First-principles data

Task: estimate the r2SCAN+rVV10 result for LaCu2Si2 (space group I4/mmm).
Answer: magnetic moment 0.00 Bohr magnetons per atom